Calculated properties

* orthorhombic Ta6Mo5Ga (space group #71): r2SCAN meta-GGA mean Bader atomic volume of tantalum 15.6 Å3, mean Bader atomic volume of molybdenum 17.9 Å3, mean Bader atomic volume of gallium 16.4 Å3
* CdI2-type magnesium diiodide: r2SCAN+rVV10 mean Bader atomic volume of magnesium 6.5 Å3, mean Bader atomic volume of iodine 48.1 Å3